Computed values

Within ωB97M-V/C-PCM//B3LYP-D4, the aqueous cleavage of the Si-Ge bond of SiH2(GeH3)-GeH3 (a cluster model of SiGe) by HF with H3O⁺ (3 further explicit waters, etchant at 1 mol/L, its parts already together, associative path) (remark: this method missed its lab check; no saddle was found, so a constrained structure stands in for it; in ωB97M-V/SMD it lies below a neighboring minimum, so is no barrier from that side) is found to have a ΔG_TS2 relative to the free reactants (Si-Ge breaking, T = 25 °C) of 157.3 kJ mol⁻¹. OH⁻-mediated Si–N bond scission in the SiCN model cluster SiF3-NHCH3 in water (3 further explicit waters, etchant at 1 mol/L, associative path) was studied in LC-ωPBE-D3(BJ)/SMD//B3LYP-D4 (remark: this method missed its lab check; in ωB97M-V/SMD it lies below a neighboring minimum, so is no barrier from that side), where its Gibbs energy ΔG at 25 °C of transition state 2 (2 hydrogen transfers) referenced to infinitely separated reactants equals 12.0 kJ mol⁻¹. Within ωB97M-V/SMD//B3LYP-D4, water-induced Ga–As bond scission in aqueous Ga(OH)2(H2O)-AsH2 (a molecular model of GaAs) (no further explicit waters, etchant at 1 mol/L, hydrolysis) (remark: this method missed its lab check; includes the metal's uptake of water; the metal may hold too few waters) is found to have a ΔG_TS2 relative to the free reactants (Ga-As breaking, T = 25 °C) of 30.4 kJ mol⁻¹. Within ωB97M-V/C-PCM//B3LYP-D4, the aqueous etch step in which water breaks the Si-H bond of Si(SiH3)2(OH)-H (cluster model for silicon) with the aid of H3PO4 (3 further explicit waters, etchant at 1 mol/L, associative path) (remark: this method missed its lab check; in ωB97M-V/SMD it lies below a neighboring minimum, so is no barrier from that side) is found to have a relative Gibbs energy of TS2 (hydrogen transfer, 25 °C, separated reactants as zero) of 109.4 kJ mol⁻¹.